DFT results

Within DFT-r2SCAN, a neutral Va_Au center in AuRu₂La₅ (Fmmm) (cell size N_atoms = 32) is found to have a mean radial displacement of the defect's first coordination shell (positive outward) of 0.060 angstrom and a largest displacement of a host atom of 0.118 angstrom. Within DFT-PBEsol, a neutral Va_Pd center (next to 8 Mg and 2 Pd) in Pd₃Mg₉Sr (P1̄) (cell size N_atoms = 26) is found to have a mean radial displacement of the defect's first coordination shell (positive outward) of 0.024 angstrom and a largest displacement of a host atom of 0.110 angstrom. Within r2SCAN+rVV10, a neutral Va_Se center (site 2 of 4) in MoWTa₂Se₈ (P6̄m2) (cell size N_atoms = 36) is found to have a mean radial displacement of the defect's first coordination shell (positive outward) of -0.047 angstrom and a largest displacement of a host atom of 0.049 angstrom. Within r2SCAN+D3(BJ), a neutral In_Se center (site 1 of 3) in In₄Se₃S (R3m) (cell size N_atoms = 32) is found to have a mean radial displacement of the defect's first coordination shell (positive outward) of -0.088 angstrom and a largest displacement of a host atom of 0.094 angstrom. Within DFT-r2SCAN, a neutral Va_Ga center (site 3 of 3) in AlGa₅Mg₆ (Immm) (cell size N_atoms = 36) is found to have a mean radial displacement of the defect's first coordination shell (positive outward) of 0.002 angstrom and a largest displacement of a host atom of 0.379 angstrom. A neutral Va_Yb center (14-fold site) in CdCu₂Yb₅ (I4/mcm) (cell size N_atoms = 32) was studied in DFT-r2SCAN, where its mean radial displacement of the defect's first coordination shell (positive outward) equals -0.031 angstrom and its largest displacement of a host atom equals 0.188 angstrom. A neutral Va_Te center in Zn₄S₃Te (P4̄m2) (cell size N_atoms = 32) was studied in DFT-PBEsol, where its mean radial displacement of the defect's first coordination shell (positive outward) equals -0.207 angstrom and its largest displacement of a host atom equals 0.712 angstrom. Within DFT-r2SCAN, a neutral Va_Se center (next to 1 Ac, 2 Bi and 3 Na) in BiAcNa₂Se₄ (P2/m) (cell size N_atoms = 32) is found to have a mean radial displacement of the defect's first coordination shell (positive outward) of 0.058 angstrom and a largest displacement of a host atom of 0.443 angstrom. A neutral Ti_Co center in SnCoTi (P6₃/mmc) (cell size N_atoms = 36) was studied in DFT-r2SCAN, where its mean radial displacement of the defect's first coordination shell (positive outward) equals 0.066 angstrom and its largest displacement of a host atom equals 0.252 angstrom. Within DFT-r2SCAN, a neutral Pt_Fe center in PdPt₃Fe₄ (P4/mmm) (cell size N_atoms = 32) is found to have a mean radial displacement of the defect's first coordination shell (positive outward) of 0.021 angstrom and a largest displacement of a host atom of 0.050 angstrom. A neutral W vacancy in NbW2MoB4 (Amm2) (24-atom cell) was studied in DFT-r2SCAN, where its mean radial displacement of the defect's first coordination shell (positive outward) equals -0.028 angstrom and its largest displacement of a host atom equals 0.078 angstrom. Within DFT-PBEsol, a neutral Va_Cl center in dicesium sodium yttrium hexachloride (Fm3̄m) (cell size N_atoms = 30) is found to have a mean radial displacement of the defect's first coordination shell (positive outward) of -0.097 angstrom and a largest displacement of a host atom of 0.138 angstrom.